According to PBEsol on rescaled r2SCAN geometries (VASP), C_Si at the (0001) I3 (T2) stacking fault in Si (elemental silicon) (#194) (q = 0) (remark: not checked against measurements) has a segregation energy at the site closest to the fault plane (negative = bound) of -0.018 eV and an E_seg at the most stable site near the fault, negative for binding of -0.042 eV.
At the rev-vdW-DF2 level, a substitutional B atom in the top layer of Cu(110) (remark: this method missed its lab check on pure metals; reference state: a whole plane shifted sideways, so it may depend on the slab's size) shows a segregation energy relative to the equivalent site 3.7 Å below the surface (negative if this site is favored) of -0.72 eV.
According to r²SCAN, Co substituting for Ru at an intrinsic stacking fault (ISF) on (111) in Ru (ruthenium metal) (#225) (remark: not checked against measurements) has a segregation energy at the site closest to the fault plane (negative = bound) of 0.098 eV and an E_seg at the most stable site near the fault, negative for binding of -0.026 eV.
According to PBEsol on r2SCAN geometries, Be_Zn at the (10-10) IDB* inversion domain boundary in ZnO (zinc(II) oxide) (#186) (q = 0) (remark: not checked against measurements) has a segregation energy at the site closest to the fault plane (negative = bound) of -0.039 eV and an E_seg at the most stable site near the fault, negative for binding of -0.085 eV.
At the r²SCAN level, rhodium on the molybdenum sublattice at the γus configuration for (112) slip by 1/2[11-1] in Mo (molybdenum) (#229) (remark: not checked against measurements) shows a segregation energy at the site closest to the fault plane (negative = bound) of -0.934 eV.
According to HSE06 on r2SCAN geometries, Ge solute atom at an Ga lattice site, coherent TB on (111), in GaSb (gallium(III) antimonide) (#216) (rotational twin, charge state +1) (remark: not checked against measurements) has a dopant segregation energy at the site closest to the fault plane, taken from the side of the polar fault with the lower dopant energy, negative values meaning segregation is favored of -0.010 eV.
According to r²SCAN, substitutional V on the Si sublattice at an anti-phase boundary on (110) in SiC (carborundum) (#216) (after a lateral shift from the ideal structure, charge state +1) (remark: not checked against measurements) has a segregation energy at the site closest to the fault plane (negative = bound) of -0.119 eV and an E_seg at the most stable site near the fault, negative for binding of -0.412 eV.
According to RPBE on rescaled rev-vdW-DF2 geometries, the CoSi(100) slab with one Pt atom substituted at the Co site 0.1 Å below its Co/Si-terminated surface (remark: the same calculation in rev-vdW-DF2 missed its lab check on pure metals) has a segregation energy relative to the equivalent site 4.3 Å below the surface (negative if this site is favored) of -1.31 eV.